According to ωB97X-D3(BJ), the gas-phase oxidative addition Ir(acac)(cod) + NH3 → IrH(acac)(NH2)(cod) (acac: acetylacetonate, cod: 1,5-cyclooctadiene) (remark: a species has a lower, rearranged form) has an interatomic distance of the former N–H bond in the product of 2.47 Å, a MBO of the broken N–H bond in the product of 0.00, an interatomic distance R(Ir-N) of the newly created bond in the product of 2.02 Å, a product Mayer bond order for the newly created Ir–N bond of 0.94, an interatomic distance R(Ir-H) of the newly created bond in the product of 1.56 Å and a product Mayer bond order for the newly created Ir–H bond of 0.88. At the RPBE level, an individual Bi atom on the (110) surface of Mo (remark: the same calculation in r2SCAN+rVV10 missed its lab check on barriers) shows a ΔE$_{hop}$, easy direction of 0.455 eV. According to r2SCAN+rVV10, Li/V co-doped rocksalt AlN with 16.7% Li and 16.7% V on the cation sites (zero external stress, random alloy modelled by one Al$_{32}$Li$_{8}$V$_{8}$N$_{48}$ SQS) has a Q$_{Bader}$(Al), mean of 2.54 e, a Q$_{Bader}$(V), mean of 2.02 e, a Q$_{Bader}$(Li), mean of 0.88 e and a Q$_{Bader}$(N), mean of -2.17 e. At the ωB97X-D3(BJ) level, gaseous Al(OEt)3⁻ (doublet, anion of: triethoxoaluminium) shows an E$_{ZPE}$ of 5.737 eV.